First-principles data

With DFT-PBE, we obtain for FeCoPtNi [Pmmm] (at 4.5 GPa) a mean density of states in a window of roughly ±0.2 eV centred on EF of 0.667 states/eV per atom, a spin polarization near EF of -49.71 % and a maximum local spin moment of 2.864 Bohr magnetons.

With DFT (r2SCAN), we obtain for ordered InP0.5Sb0.5 [R3m] (+1.5% [0001] uniaxial strain, lateral dimensions fixed) a mean density of states in a window of roughly ±0.2 eV centred on EF of 0.028 states/eV per atom.

Calculations on RhAl3 [Pm-3m] with WC yield a mean density of states in a window of roughly ±0.2 eV centred on EF of 0.318 states/eV per atom, a Voigt–Reuss–Hill shear modulus of 48.68 GPa, a VRH Young's modulus of 131.4 GPa, a stiffness matrix element C11 of 214.9 GPa, a stiffness matrix element C12 of 111.3 GPa and a stiffness matrix element C44 of 46.68 GPa.

With DFT-PBEsol, we obtain for RhCo [P3m1] (under biaxial strain of -1.2% in the (0001) plane) a mean density of states in a window of roughly ±0.2 eV centred on EF of 1.219 states/eV per atom, a mean magnitude of the group velocity on the Fermi surface of 3.112 10⁵ m/s, a spin polarization near EF of -9.63 %, a maximum local spin moment of 1.625 Bohr magnetons, a strain energy per atom of 6.447 meV per atom and an average in-plane stress (tensile positive) of -7.157 GPa.

Calculations on ZrMoS5 [Pm] with DFT (r2SCAN) (remark: doubtful: the cell's symmetry or starting geometry may have kept it from a lower structure) yield a mean density of states in a window of roughly ±0.2 eV centred on EF of 0.315 states/eV per atom.

Calculations on Ta2W [Fmmm] (uniaxial [100] strain of -0.75%) with r2SCAN+rVV10 yield a mean density of states in a window of roughly ±0.2 eV centred on EF of 0.864 states/eV per atom and a mean magnitude of the group velocity on the Fermi surface of 5.873 10⁵ m/s.

Calculations on Pt4Au3 [R3m] (uniaxial [0001] strain of +1%) with DFT (LDA) yield a mean density of states in a window of roughly ±0.2 eV centred on EF of 0.915 states/eV per atom and a longitudinal stress in uniaxial tension (+) or compression (−) of 1.820 GPa.

With DFT-PBEsol, we obtain for BaAlGa [P-6m2] a mean density of states in a window of roughly ±0.2 eV centred on EF of 0.716 states/eV per atom, a mean magnitude of the group velocity on the Fermi surface of 2.954 10⁵ m/s, a Voigt–Reuss–Hill shear modulus of 25.61 GPa, a VRH Young's modulus of 63.27 GPa, a stiffness matrix element C11 of 82.93 GPa and a stiffness matrix element C12 of 33.19 GPa.

Calculations on BC2As [Pmm2] (+2% (100) biaxial strain, out-of-plane dimension fixed) with DFT-PBE yield a mean density of states in a window of roughly ±0.2 eV centred on EF of 0.021 states/eV per atom.

Calculations on MoVS2Se2 [P-6m2] with DFT-PBEsol yield a mean density of states in a window of roughly ±0.2 eV centred on EF of 0.448 states/eV per atom, a spin polarization near EF of -39.54 % and a maximum local spin moment of 0.606 Bohr magnetons.

With DFT (r2SCAN), we obtain for ferrous telluride (FeTe) [P6_3/mmc] a mean density of states in a window of roughly ±0.2 eV centred on EF of 0.877 states/eV per atom, a mean magnitude of the group velocity on the Fermi surface of 3.276 10⁵ m/s and a spin polarization near EF of -41.66 %.

Calculations on Mo4IrPt3 [Pmm2] (under biaxial strain of -2.25% in the (001) plane) with DFT (LDA) yield a mean density of states in a window of roughly ±0.2 eV centred on EF of 0.542 states/eV per atom and an average in-plane stress (tensile positive) of -16.73 GPa.

Calculations on GaB2N2As [P3m1] (at 10 GPa) with DFT-PBEsol yield a mean density of states in a window of roughly ±0.2 eV centred on EF of 0.067 states/eV per atom.

Calculations on Ni2InSb [Pmn21] (+2% uniaxial strain along [100]) with DFT-PBE yield a mean density of states in a window of roughly ±0.2 eV centred on EF of 0.382 states/eV per atom, a strain energy per atom of 0.685 meV per atom and a longitudinal stress in uniaxial tension (+) or compression (−) of 0.615 GPa.

With DFT-PBEsol, we obtain for CSi3 [P3m1] a mean density of states in a window of roughly ±0.2 eV centred on EF of 0.252 states/eV per atom and a mean magnitude of the group velocity on the Fermi surface of 5.785 10⁵ m/s.

With DFT-PBE, we obtain for HfCo3P2 [P6/mmm] a mean density of states in a window of roughly ±0.2 eV centred on EF of 0.826 states/eV per atom, a spin polarization near EF of 34.78 % and a maximum local spin moment of 0.312 Bohr magnetons.

Calculations on L21 CrCo2Al (under biaxial strain of +2.4% in the (001) plane) with DFT-PBE yield a mean density of states in a window of roughly ±0.2 eV centred on EF of 0.921 states/eV per atom, a mean magnitude of the group velocity on the Fermi surface of 1.352 10⁵ m/s, a spin polarization near EF of 99.31 % and a maximum local spin moment of 1.494 Bohr magnetons.

With DFT-PBE, we obtain for RuCu3 [C2/m] a mean density of states in a window of roughly ±0.2 eV centred on EF of 0.534 states/eV per atom and a mean magnitude of the group velocity on the Fermi surface of 4.080 10⁵ m/s.

Calculations on V5CN4 [R-3m] (under biaxial strain of -1% in the (11-20) plane) with DFT (r2SCAN) yield a mean density of states in a window of roughly ±0.2 eV centred on EF of 0.710 states/eV per atom, a strain energy per atom of 3.505 meV per atom and an average in-plane stress (tensile positive) of -6.534 GPa.

Calculations on Pb2Zr2P3Cl3 [P-6m2] (using the Pb2Ti2P3Cl3 cell parameters) with r2SCAN+SOC yield a mean density of states in a window of roughly ±0.2 eV centred on EF of 0.417 states/eV per atom.

Calculations on Sr2ZrNbO6 [P4/mmm] with LAK yield a mean density of states in a window of roughly ±0.2 eV centred on EF of 0.267 states/eV per atom.

With PW91, we obtain for NbRu [P4/mmm] a mean density of states in a window of roughly ±0.2 eV centred on EF of 1.175 states/eV per atom and a mean magnitude of the group velocity on the Fermi surface of 4.641 10⁵ m/s.

Calculations on PtCuAl [P3m1] with DFT (r2SCAN) yield a mean density of states in a window of roughly ±0.2 eV centred on EF of 0.424 states/eV per atom and a mean magnitude of the group velocity on the Fermi surface of 7.301 10⁵ m/s.

With DFT (r2SCAN), we obtain for MoAg [Cmmm] a mean density of states in a window of roughly ±0.2 eV centred on EF of 0.652 states/eV per atom and a mean magnitude of the group velocity on the Fermi surface of 5.975 10⁵ m/s.

With DFT (r2SCAN), we obtain for CuCrWS4 [P2/m] a mean density of states in a window of roughly ±0.2 eV centred on EF of 0.281 states/eV per atom, a spin polarization near EF of -71.73 % and a maximum local spin moment of 2.657 Bohr magnetons.

Calculations on rock salt yttrium monosulphide (at 1.5 GPa) with DFT (r2SCAN) yield a mean density of states in a window of roughly ±0.2 eV centred on EF of 0.413 states/eV per atom and a mean magnitude of the group velocity on the Fermi surface of 9.471 10⁵ m/s.

With DFT-PBE, we obtain for TaNb2CO2 [Cm] a mean density of states in a window of roughly ±0.2 eV centred on EF of 0.513 states/eV per atom.

Calculations on VMo3N4 [P-3m1] (under biaxial strain of +2% in the (0001) plane) with DFT (LDA) yield a mean density of states in a window of roughly ±0.2 eV centred on EF of 0.457 states/eV per atom.

With DFT-PBEsol, we obtain for alpha-tin(II) oxide [P4/nmm] a mean density of states in a window of roughly ±0.2 eV centred on EF of 0.039 states/eV per atom.

With DFT (LDA), we obtain for Sn2ZnSe3 [I4/mmm] a mean density of states in a window of roughly ±0.2 eV centred on EF of 0.104 states/eV per atom.

With DFT-PBEsol, we obtain for TiNiAl2 [I4/mmm] (+4.5% uniaxial strain along [001], other dimensions held) a mean density of states in a window of roughly ±0.2 eV centred on EF of 1.083 states/eV per atom, a mean magnitude of the group velocity on the Fermi surface of 2.031 10⁵ m/s and a maximum local spin moment of 0.004 Bohr magnetons.

Calculations on RuPb2SbO6 [P4/mmm] (at 4 GPa) with optB88-vdW yield a mean density of states in a window of roughly ±0.2 eV centred on EF of 0.351 states/eV per atom.